Formula; Symmetry; Functional; Result
CaMgPd; Pnma, no. 62; DFT (r2SCAN); "theoretical density 4.23 g/cm^3; energy relative to the most stable decomposition products -22 meV per atom; cohesive energy 3.23 eV atom⁻¹; density of states at the Fermi energy 0.40 per eV per atom"
CoCsO2; Fd-3m, no. 227; r2SCAN+rVV10; "theoretical density 5.10 g/cm^3; energy relative to the most stable decomposition products 59 meV per atom; cohesive energy 4.30 eV atom⁻¹"
Br3Mn; P-31m, no. 162; DFT (r2SCAN); "theoretical density 3.98 g/cm^3; cohesive energy 2.71 eV atom⁻¹"
HgKLuTe3; Cmcm, no. 63; DFT (r2SCAN); "theoretical density 6.47 g/cm^3; energy relative to the most stable decomposition products 35 meV per atom; cohesive energy 3.16 eV atom⁻¹"